Computed values

Ni3Te in P63/mmc, (10-10) face; r²SCAN+rVV10; E_vac − E_F: 4.50 eV
CaNiAs2 in Cmcm, (111) face, spin polarisation off; r2SCAN; E_vac − E_F: 4.23 eV
PdAu6In in I4/mmm, (114) face; r2SCAN; E_vac − E_F: 4.99 eV
HfTi2N3 in Cmmm, (100) surface; r2SCAN; E_vac − E_F: 2.44 eV
Re3B4 in P63/mmc, (20-21) surface; PBEsol; E_vac − E_F: 5.00 eV
HfTi2Mo3C6 in P63/mcm, (11-20) face; r2SCAN; E_vac − E_F: 3.81 eV
TiZnGa2 in P4/mmm, (212) face; r2SCAN; E_vac − E_F: 4.27 eV
cubic perovskite SrTaO3, (111) face; r2SCAN; E_vac − E_F: 2.80 eV
Hf2N2Te in P63/mmc, (0001) face; r2SCAN; E_vac − E_F: 5.05 eV
Sr2BeSb2 in Pmmn, (001) face; r²SCAN+rVV10; E_vac − E_F: 3.57 eV
Ta5Se2 in I4/mmm, (001) face; r²SCAN+rVV10; E_vac − E_F: 3.88 eV
ZrZnPb in P63/mmc, (11-20) face; r2SCAN; E_vac − E_F: 4.00 eV